compound & symmetry & case & theory & result \\
\hline
ordered YSc$_{0.5}$In$_{0.5}$GaN$_{3}$ & #8 & - & PET-OMat-S (machine-learned potential) & highest Γ-point phonon frequency of the simulation cell 616.4 cm⁻¹ \\
Sn$_{3}$SiGe$_{2}$O$_{12}$ & #3 & - & DFT (PBE) & highest Γ-point phonon frequency of the simulation cell 939.8 cm⁻¹; formation energy referenced to the P2 phases of SnSiO$_{4}$ and SnGeO$_{4}$ 4.706 meV per atom \\
ordered CdS$_{0.75}$Se$_{0.25}$ & #38 & - & MACE-MPA-0 (machine-learned potential) & highest Γ-point phonon frequency of the simulation cell 266.8 cm⁻¹ \\
NaBaP & P-62m & - & DFT (PBEsol) & highest Γ-point phonon frequency of the simulation cell 207.8 cm⁻¹ \\
SrBaH$_{3}$NO$_{6}$ & #174 & - & DFT (PBE) & highest Γ-point phonon frequency of the simulation cell 3699 cm⁻¹ \\
Zn4SeS3 & P-43m & - & DFT (PBEsol) & highest Γ-point phonon frequency of the simulation cell 310.2 cm⁻¹; formation energy referenced to the F$\bar{4}$3m phases of ZnSe and ZnS 7.647 meV per atom \\
ordered HgTe$_{0.5}$Se$_{0.5}$ & #115 & - & RPBE & highest Γ-point phonon frequency of the simulation cell 136.4 cm⁻¹ \\
HfGeSi$_{4}$N$_{8}$ & #6 & - & PET-OMat-S+D3(BJ) (machine-learned potential) & highest Γ-point phonon frequency of the simulation cell 1073 cm⁻¹ \\
ordered Na$_{0.5}$Li$_{0.5}$Ta$_{0.5}$Nb$_{0.5}$O$_{3}$ & #5 & - & MACE-MPA-0 (machine-learned potential) & highest Γ-point phonon frequency of the simulation cell 735.3 cm⁻¹ \\
Ti$_{2}$GeO$_{6}$ & #5 & - & DFT (PBEsol) & highest Γ-point phonon frequency of the simulation cell 952.9 cm⁻¹; formation energy referenced to the P3121 phases of GeO$_{2}$ and TiO$_{2}$ 1.157 meV per atom \\
Ag4In3Sn & Pmm2 & - & PET-OMat-S (machine-learned potential) & highest Γ-point phonon frequency of the simulation cell 137.5 cm⁻¹ \\
Ba3CaZn2N4 & Amm2 & - & MACE-MPA-0 (machine-learned potential) & highest Γ-point phonon frequency of the simulation cell 669.5 cm⁻¹ \\
CdAsP & #24 & - & DFT-LDA & highest Γ-point phonon frequency of the simulation cell 369.8 cm⁻¹; formation energy referenced to the I4122 phases of CdAs$_{2}$ and CdP$_{2}$ 21.20 meV per atom \\
Ga6TeSe2S3 & - & sheet & MACE-MPA-0 (machine-learned potential) & highest Γ-point phonon frequency of the simulation cell 292.9 cm⁻¹ \\
Ti$_{2}$ZrSr$_{2}$BaO$_{9}$ & #164 & - & DFT (PBEsol) & highest Γ-point phonon frequency of the simulation cell 824.7 cm⁻¹ \\
spinel Rh$_{2}$CdO$_{4}$ & - & - & DFT (PBEsol) & highest Γ-point phonon frequency of the simulation cell 608.0 cm⁻¹ \\
Pb$_{3}$K$_{2}$P & #166 & - & DFT-LDA & highest Γ-point phonon frequency of the simulation cell 133.6 cm⁻¹ \\
SiGeCO$_{6}$ & #3 & - & DFT (PBEsol) & highest Γ-point phonon frequency of the simulation cell 1251 cm⁻¹ \\
PbSnTe$_{2}$ & #123 & - & DFT (PBEsol) & highest Γ-point phonon frequency of the simulation cell 94.29 cm⁻¹ \\
ordered Al$_{0.75}$Ga$_{0.25}$P$_{0.5}$As$_{0.5}$ & #6 & - & DFT (PBEsol) & highest Γ-point phonon frequency of the simulation cell 424.1 cm⁻¹; formation energy referenced to the Pmc21 phases of Al$_{2}$PAs and Ga$_{2}$PAs 1.888 meV per atom \\
tetragonal perovskite barium titanium oxide & - & - & DFT (PBEsol) & highest Γ-point phonon frequency of the simulation cell 758.9 cm⁻¹ \\
rhombohedral lanthanum aluminum oxide & - & - & MACE-MPA-0 (machine-learned potential) & highest Γ-point phonon frequency of the simulation cell 715.7 cm⁻¹ \\
ordered PbSe$_{0.5}$S$_{0.5}$ & #123 & - & DFT-LDA & highest Γ-point phonon frequency of the simulation cell 112.0 cm⁻¹ \\
Al2In2AsSb3 & Cmm2 & - & PET-OMat-S (machine-learned potential) & highest Γ-point phonon frequency of the simulation cell 305.9 cm⁻¹; formation energy referenced to the P$\bar{4}$3m phases of In$_{4}$AsSb$_{3}$ and Al$_{4}$AsSb$_{3}$ 11.93 meV per atom \\
thallium metavanadate & #148 & - & DFT (PBEsol) & highest Γ-point phonon frequency of the simulation cell 907.4 cm⁻¹ \\
Cd$_{5}$PbS$_{5}$Te & #8 & - & PET-OMat-S+D3(BJ) (machine-learned potential) & highest Γ-point phonon frequency of the simulation cell 306.5 cm⁻¹ \\
InAlSe3 & R32 & - & DFT (PBE) & highest Γ-point phonon frequency of the simulation cell 276.0 cm⁻¹ \\
zincblende cadmium(II) oxide & - & - & AM05 & highest Γ-point phonon frequency of the simulation cell 475.6 cm⁻¹ \\
CsCl-type cesium iodide & - & - & DFT (PBE) & highest Γ-point phonon frequency of the simulation cell 56.13 cm⁻¹ \\
Al2InGaP3As & Cm & - & GFN1-xTB (tight binding) & highest Γ-point phonon frequency of the simulation cell 422.2 cm⁻¹ \\
zincblende mercuric telluride & - & - & DFT (PBEsol) & highest Γ-point phonon frequency of the simulation cell 132.8 cm⁻¹ \\
ordered Al$_{2.5}$Ga$_{1.5}$BAs$_{5}$ & #160 & - & GFN1-xTB (tight binding) & highest Γ-point phonon frequency of the simulation cell 587.9 cm⁻¹ \\